{"compound": "Y5HfN6", "space_group": "C2/m", "system": "(010) face, 15.2 Å thick film", "method": "r2SCAN+D3(BJ)-ATM", "surface energy [J/m²]": 2.4}
{"compound": "CaYS2", "space_group": "P4/mmm", "method": "PBEsol", "elastic Debye temperature [K]": 445.8}